At the HSE06 with spin–orbit coupling level, hole transport in TlMg2Li (No. 225) shows a Seebeck coefficient (1e+18 cm⁻³ doping, 300 K) of -7 μV/K, a Seebeck coefficient (1e+19 cm⁻³ doping, 300 K) of -7 μV/K, a Seebeck coefficient (1e+20 cm⁻³ doping, 300 K) of -7 μV/K and a Seebeck coefficient (1e+21 cm⁻³ doping, 300 K) of -2 μV/K.

At the r2SCAN with spin–orbit coupling level, electrons as charge carriers in SnSrSiS4 (No. 11) shows a Seebeck coefficient (1e+18 cm⁻³ doping, 300 K) of -586 μV/K, a Seebeck coefficient (1e+19 cm⁻³ doping, 300 K) of -388 μV/K, a Seebeck coefficient (1e+20 cm⁻³ doping, 300 K) of -193 μV/K and a Seebeck coefficient (1e+21 cm⁻³ doping, 300 K) of -31 μV/K.